Calculated properties

dissociation of adsorbed SiH$_2$Cl$_2$ into adsorbed SiHCl$_2$ and adsorbed H on Ni-terminated δ-Ni$_2$Si(100), axes ordered b < a < c, at a CO precoverage of 5.7 nm⁻², 1.05 nm² cell | r²SCAN+rVV10//rev-vdW-DF2 (remark: the same calculation in rev-vdW-DF2 missed its lab check on clean surfaces' barriers; the layer rearranges into a higher form than its reference, and a lower one may exist) | E$_a$ of the reverse step, with the products adsorbed apart as the reference 0.08 eV | transition-state energy referenced to the vapor-phase reactant -1.55 eV | transition-state destabilization relative to the clean surface, both energies referenced to the gas (positive = less stable) 0.53 eV
HfSiO4 (space group I41/amd), P on Si's site next to Ti on Hf's site, charge 0, spin 1/2, about C2v symmetry, nucleus: Ti with 8 O at 2.08 to 2.63 Å, part of the defect and with the most spin | DD-PBE0 on HSE06 geometries (remark: not checked against measurements) | ⁴⁷Ti QCC -44.9 MHz
hydroxylated α-Al2O3(0001), with 15.3 bridging OH per nm², reaction O-H* + InEt3 → O-InEt2* + C2H6 (first ligand exchange), 1.37 nm² cell | r²SCAN+rVV10 | ZPE correction to the activation energy relative to the adsorbed state -0.11 eV | ZPE correction to the TS energy (relative to separated reactants) -0.11 eV | vibrational zero-point contribution to the adsorption energy ΔE$_{ads}$ in the pre-reaction complex 0.00 eV | ΔZPE (separated reactants → separated products) 0.03 eV
shorted capacitor of wurtzite Al0.67Sc0.33N (0001) on Pt(111) and under Hf-ended HfN(111), 8 cation planes thick, ordered alloy with zigzag chains of the rarer cation, fcc Pt and rock-salt HfN strained to fit the film, abrupt single-domain model | PBEsol on r²SCAN+rVV10 geometries (remark: not checked against measurements; a band edge may be pinned at the Fermi level; such voltages were far off in lab checks, mostly with the wrong sign) | built-in voltage V$_{bi}$ (top minus bottom electron barrier, D = 0) -1.20 V
As replacing Ga near the interface between a HfO$_2$ overlayer and GaAs(110), 1.1 Å into the GaAs from interface 2, the lower (110) face of GaAs against HfO2, at a site bonded to 3 As + 1 O | r2SCAN (remark: one site in one model; includes a wider rearrangement of the stack; not converged with the cell's size; the same calculation in HSE06 missed its lab check) | effective U for charge state 0 1.22 eV
V_O–H complex near the SiO$_2$/polar GaN interface, 1.2 Å into the amorphous SiO2 from interface 1, the Ga face, (0001), of GaN against SiO2 | HISS (remark: one site in one model; shallow levels aren't counted; the passivant doesn't stay bonded at the defect; includes a wider rearrangement of the stack) | stable charge state q at E$_F$ = E$_V$ (GaN) 3 e | favored charge state under n-type-limit conditions, E$_F$ = E$_C$ of GaN -1 e
Si-N bond-breaking step in wet etching of SiCN (modeled by the SiF$_3$-NHSi(CH$_3$)$_3$ cluster) by liquid water, 3 further explicit waters, in pure water, associative path | LC-ωPBE-D3(BJ)/SMD//B3LYP-D4 (remark: this method missed its lab check; no saddle was found, so a constrained structure stands in for it) | free energy of the Si–N bond-breaking transition state TS4 relative to the isolated reactants at 25 °C 9.6 kJ mol⁻¹
adsorbed NO on clean MgO(100), coverage 0.71 per nm², intact | HSE06-D3//r²SCAN+rVV10 (remark: not checked against measurements) | adsorption energy (negative if bound) -0.24 eV
wurtzite ZnO (space group P6$_3$mc, #186), As incorporated on the O sublattice (AsO), net spin 1 μB at charge +2 and 2 μB at charge +1, in a metastable form at charge +2 | DD-r²SCAN (remark: one charge is never the lowest (negative U); a lower electronic state was found; such values missed their lab check) | reorganization energy in charge state +2, from the optimized geometry of charge state +1 0.59 eV | S (q = +2, from the q = +1 geometry) 22 | effective mode energy in charge state +2, one-dimensional +2/+1 configuration coordinate 19 meV | reorganization energy in charge state +1, from the optimized geometry of charge state +2 0.70 eV | S (q = +1, from the q = +2 geometry) 24 | effective mode energy in charge state +1, one-dimensional +2/+1 configuration coordinate 23 meV
ordered Hf$_{0.5}$Zr$_{0.5}$O$_2$ (space group Pc, #7), C-Y pair (CO–YHf), polar orthorhombic phase, Hf and Zr in alternate (001) planes, charge +1, at a 3-fold site of O, C1 symmetry | RPBE at r²SCAN's lattice | ⟨d(C–O)⟩ over 2 O neighbors of the defect C 1.507 angstrom
thermally driven ALD of Pt on Pt(111) with platinum 2,4-pentanedionate, Pt(C5H7O2)2, followed by N$_2$H$_4$, doses: 10 Pa for 2 s then 100 Pa for 10 s, with 5 s purges, acac: acetylacetonate | a mean-field microkinetic model on r²SCAN+rVV10//rev-vdW-DF2 (worse than guessing on published processes) (remark: this model missed its lab check; the model has no sink for the precursor's carbon, so any that stays limits growth; no growth of Pt, with solid C favoured; that may be false, as this functional puts deposition too far uphill) | net number of Pt atoms deposited per unit area per cycle at 100 °C 0.013 atoms/nm²
the reaction (CH3)2NNH2* → N(CH3)2* + NH2* on Ru(0001) precovered with 1.9 chd per nm², 1.59 nm² cell, chd: 1,3-cyclohexadiene | rev-vdW-DF2 | N–N separation in the transition state of the bond undergoing scission 1.88 angstrom | transition-state imaginary-mode wavenumber with immobile slab atoms, sign dropped 378 cm⁻¹ | transition-state net Bader charge of the adsorbate -0.12 e | change in forward activation energy on including zero-point energy -0.10 eV
SiO$_2$(101) (α-cristobalite) with 4.9 F nm⁻², ligand transfer F* + B(CH3)3 → CH3* + BF(CH3)2, which hands CH3 to a top Si atom (originally bonded to 3 O and 1 F), 1.63 nm² cell | transition-state theory on ωB97M-V//r²SCAN+rVV10 with a CCSD(T) cluster correction (remark: r2SCAN+rVV10 missed its lab check on barriers) | log10 of the reaction rate per free site (s⁻¹) from the gas at 1 Torr and 150 °C -21.6 | log10 of the reaction rate per free site (s⁻¹) from the gas at 1 Torr and 250 °C -17.6 | log10 of the reaction rate per free site (s⁻¹) from the gas at 1 Torr and 350 °C -14.9 | log10 of the first-order rate constant in s⁻¹ for reaction of the adsorbed reactant at 150 °C -13.5 | log10 of the first-order rate constant in s⁻¹ for reaction of the adsorbed reactant at 250 °C -9.0 | log10 of the first-order rate constant in s⁻¹ for reaction of the adsorbed reactant at 350 °C -5.9
Rh (space group Fm$\bar{3}$m, #225), (5 3 $\bar{1}$) facet, unreconstructed, vicinal to (110) | PBEsol (remark: not checked against measurements) | workfunction 4.73 eV
the gas-phase dissociation MgCp(SiH3) → MgCp + SiH3 | CCSD(T)//ωB97X-D3(BJ) (remark: not checked against measurements) | D_0 2.64 eV
a-In–Ga–Zn–O with cation ratio In:Ga:Zn = 4:1:1, In atom (bonded to 6 O; 3.81 Å from the defect) at interstitial H (charge +1; as a hydroxyl; nearest metals In at 2.6 Å, In at 2.7 Å, In at 2.7 Å, In at 3.0 Å and In at 3.1 Å) | r2SCAN (remark: such values missed their lab check, which had only other elements; a learned potential made the glass) | nuclear quadrupole interaction constant C_Q(¹¹⁵In) -199 MHz | asymmetry parameter of the nuclear quadrupole interaction 0.31
W-site P at the commensurate WSi$_2$(110)/TaN(0001) heterointerface, with tetragonal WSi$_2$ and Ta-terminated TaN of WC type, one solute atom per 0.71 nm², matched at 4:9 surface cells, rotated by 0.2°, TaN strained by 3.1% and 2.3% | r2SCAN (remark: this method missed its lab check; an idealized interface, with no sites tried inside the TaN; the host has moments that may be an artifact; the conductor would break within itself first) | change in ideal work of separation per segregant atom, Rice-Wang thermodynamic model, segregant on the TaN fracture surface (negative if embrittling) -3.39 eV | change in work of separation per unit area, solute on the TaN fracture surface -0.77 J m⁻²
zinc-blende CdTe, Os incorporated on the Cd sublattice (OsCd), charge +2, atom: Te with 1 Os at 2.55 Å and 3 Cd at 2.99 Å, 2.6 Å from the defect | r²SCAN ΔSCF (remark: such values missed their lab check, which had only other elements) | Te 3d core-level shift relative to the perfect crystal 0.98 eV | initial-state component of the tellurium 3d XPS chemical shift, referenced to the defect-free host 1.19 eV | final-state contribution to the Te 3d core-level shift relative to the perfect crystal -0.21 eV
V_N defect in the interface region of Si$_3$N$_4$ on GaN(1$\bar{1}$00), 1.3 Å into the amorphous Si3N4 from interface 2, at a site bonded to 3 Si | HISS (remark: one site in one model; shallow levels aren't counted; the defect moves or rebonds away from this site) | stable charge state q at E$_F$ = E$_V$ (GaN) 3 e | favored charge state under n-type-limit conditions, E$_F$ = E$_C$ of GaN 1 e
the aqueous cleavage of the Si-Si bond of SiH2(SiH3)-SiH3 (a cluster model of silicon) by F⁻, 6 further explicit waters, etchant at 1 mol/L, associative path | ωB97M-V/SMD//B3LYP-D4 (remark: this method missed its lab check) | ΔG‡ component at 25 °C from the electronic energy in vacuum 12.6 kJ mol⁻¹ | solvation part of ΔG$_{act}$ (continuum model, T = 25 °C) 47.2 kJ mol⁻¹ | zero-point energy contribution to the Gibbs free energy of activation at 25 °C -10.7 kJ mol⁻¹ | thermal contribution to the activation enthalpy (excluding zero-point energy) at 25 °C 1.2 kJ mol⁻¹ | entropy term (-TΔS) of the free energy barrier at 25 °C 50.1 kJ mol⁻¹
Mg3CdTe4 (space group P-43m), Si on Mg's site, an ordered alloy | r²SCAN+rVV10 with HSE06 band edges (remark: a further charge may be stable) | most positive stable charge 2 e
lone Ta adatom on stepped Os(0001) at the B step (triangular microfacet) | transition-state theory on RPBE with r²SCAN+rVV10's prefactor (remark: the same calculation in r2SCAN+rVV10 missed its lab check on barriers) | rate constant k(25 °C) per path for terrace hops 180 s⁻¹ | rate constant k(100 °C) per path for terrace hops 19000 s⁻¹ | rate constant k(250 °C) per path for terrace hops 3.9e+06 s⁻¹ | rate constant k(400 °C) per path for terrace hops 7.6e+07 s⁻¹
gas-phase dissociative electron attachment e⁻ + Hnacnac → nacnac + H⁻, parent molecule: N,N'-dimethyl-2,4-pentanediimine (enamine), nacnac: the neutral radical of the N,N'-dimethyl-2,4-pentanediiminato ligand | CCSD(T)//ωB97X-D3(BJ) (remark: not checked against measurements) | 0 K thermochemical threshold energy 3.14 eV
a-GeSe, reaction Ge-Se + H2 → Ge-H + H-Se of one molecule with one Ge-Se bond, at one 2.52 Å bond picked as typical, with the attacked Ge bonded to 3 Se, and the leaving Se to 2 Ge at an angle of 109° to the bond | r²SCAN+rVV10 (remark: a learned potential made the glass; the attacked bond doesn't fully break; includes a lasting rearrangement of the glass) | change in zero-point energy from the isolated gas molecule and empty glass to the transition state 0.04 eV | change in zero-point energy on reaction (from the free molecule and the empty glass) 0.11 eV
a Si vacancy near the interface of HfSiO4 on Si(001), 1.8 Å into the Si from interface 1, the upper (001) face of Si against HfSiO4, at a site bonded to 4 Si, Fermi level at the VBM of Si, against Si | HISS (remark: one site in one model; the defect moves or rebonds away from this site; not checked against measurements) | E$_{form}$(q = +1) 2.25 eV
OH⁻ attack on Si(SiH$_3$)$_3$–Cl (molecular model of silicon after a halogen etch) in water with rupture of the Si–Cl bond, 4 further explicit waters, etchant at 1 mol/L, associative path | B3LYP-D4/C-PCM (remark: this method missed its lab check; rough, as its top isn't a saddle) | ΔG at 25 °C from the lower to the upper of the two points defining the ωB97M-V barrier 36.1 kJ mol⁻¹
gas-phase protolysis MoHCp2(OH) + H2O → MoCp2(OH)2 + H2 | ωB97X-D3(BJ) | activation entropy at 298 K and 1 bar relative to the separated reactants on the singlet surface -138.1 J/(mol K) | zero-point energy correction to the activation enthalpy from separated reactants (singlet pathway) -7.0 kJ mol⁻¹
Pd grain-boundary diffusion in the Σ = 11 (113)[1$\bar{1}$0] symmetric tilt GB of FCC Cu | PBEsol (remark: the same calculation in r2SCAN missed its lab check) | activation energy Q for diffusion parallel to [1$\bar{1}$0], incl. any defect formation 1.49 eV | activation energy Q for diffusion parallel to [33$\bar{2}$], incl. any defect formation 1.95 eV | activation energy difference relative to bulk diffusion, along the easiest direction -0.72 eV | ΔQ + E$_{seg}$ for the direction of lowest activation energy, with ΔQ = Q$_{gb}$ − Q$_{bulk}$ -0.84 eV
a-In–Ga–Zn–O with cation ratio In:Ga:Zn = 1:3:6, O atom (bonded to 2 Ga and 1 Zn; 2.75 Å from the defect) at an O vacancy holding one H (charge -1; as H on metal; the missing O was bonded to 1 Ga and 3 Zn; nearest metals Zn at 1.5 Å, Ga at 1.7 Å, Zn at 2.0 Å, Zn at 2.3 Å and Ga at 3.4 Å) | LAK on r²SCAN geometries (remark: such values missed their lab check; a learned potential made the glass; metals trap two of the electrons, and in HSE06 such forms are almost never as stable as charge +1) | C_Q(¹⁷O) 5.33 MHz
HfO$_2$($\bar{1}$11) (monoclinic, hydroxylated, terminal OH 2.3/nm², bridging OH 2.3/nm²), band of the torsion of OH bonded to Hf (mixed with the Hf-O stretch of OH bonded to Hf; one mode per cell) at the reacting site before the step OH* + MeSO3H → O3SMe* + H2O, 1.3 nm² cell | r²SCAN+rVV10 (remark: such values missed their lab check in r2SCAN+rVV10) | harmonic frequency 533 cm⁻¹
Si–Si bond rupture in aqueous medium with HF as the etching species (silicon represented by the cluster Si(SiH$_3$)(OH)$_2$–SiH$_3$), 6 further explicit waters, etchant at 1 mol/L, associative path | ωB97M-V/C-PCM//B3LYP-D4 (remark: this method missed its lab check; no saddle was found, so a constrained structure stands in for it) | Gibbs free energy of TS2 (Si–Si bond cleavage) relative to the separated reactants at 25 °C 71.1 kJ mol⁻¹
w-AlN, Mg-Y pair (MgAl–YAl), charge +1, spin 1, about C1 symmetry, nucleus: Y with 5 N at 2.14 to 2.83 Å, part of the defect, 2.19 Å from the atom with the most spin | DD-PBE0 on HSE06 geometries | net unpaired spin inside the atomic Voronoi polyhedron 0.054 electrons